the reaction Ni(CH2CHCH2)2(g) + 7 H2(g) → Ni(s) + 6 CH4(g) was studied in RPBE//rev-vdW-DF2 (remark: this method missed its lab check, putting depositions too far uphill), where its reaction energy (electronic) equals -7.76 eV, its ΔG_rxn (200 °C, each gas at 1 bar) equals -5.73 eV, its ΔG_rxn (300 °C, each gas at 1 bar) equals -5.53 eV and its ΔG_rxn (400 °C, each gas at 1 bar) equals -5.30 eV.
Within r2SCAN, an In atom (bonded to 6 O; 3.92 Å from the defect) at interstitial H (charge -1; as H on metal; nearest metals Ga at 1.5 Å, Ga at 1.7 Å, Ga at 2.9 Å, In at 3.0 Å and In at 3.3 Å) in amorphous In-Ga oxide (In:Ga = 1:1) (remark: not checked against measurements; a learned potential made the glass; usually not the lowest form at this charge; without the cell's charged background, about 0.2 eV higher per unit of positive charge; with the core hole its sign may differ) is found to have an In 1s BE shift (initial state only) vs. mean In BE of the defect-free film of -0.56 eV and an initial-state chemical shift of the In 1s XPS binding energy from the same atom's defect-free value of 0.05 eV.